r2SCAN+rVV10 gives a neutral Se vacancy in Cs3Bi7Se12 (Cm) a change of the net moment by a vacancy of 0.00 μB.
r²SCAN gives a neutral Ga vacancy in Nb4GaC3 (P63/mmc) a change of the net moment by a vacancy of 0.00 μB.
r2SCAN+U gives a neutral Fe vacancy in LiFeSi4O10 (P2/c) a change of the net moment by a vacancy of -6 μB.
r²SCAN predicts that a neutral Co vacancy in CeCoAl (C2/m) has a change of the net moment by a vacancy of 1.39 μB.
r²SCAN gives a neutral O vacancy in 6H-perovskite Ba3BiRu2O9 a change of the net moment by a vacancy of 2 μB.
r²SCAN predicts that a neutral N vacancy in Sc3ZnN (R-3c) has a change of the net moment by a vacancy of 0.00 μB.
r2SCAN+rVV10 predicts that a neutral Se vacancy in Ag2BeSnSeS3 (Cm) has a change of the net moment by a vacancy of 0.00 μB.
r2SCAN+rVV10 predicts that a neutral Se vacancy in tetradymite-type Sb2Te2Se (R-3m) has a change of the net moment by a vacancy of 0.00 μB.
r2SCAN+rVV10 gives a neutral Cd vacancy in MgHg2CdSe4 (I-42m) a change of the net moment by a vacancy of 0.00 μB.
r2SCAN+rVV10 gives a neutral Se vacancy in Tl2Cd5Se8 (I-4m2) a change of the net moment by a vacancy of 0.00 μB.
r2SCAN+rVV10 gives a neutral Se vacancy in defect chalcopyrite CdGa2Se4 a change of the net moment by a vacancy of 0.00 μB.
r²SCAN gives a neutral Se vacancy in Ag2CdSiTe2Se2 (C2) a change of the net moment by a vacancy of 0.00 μB.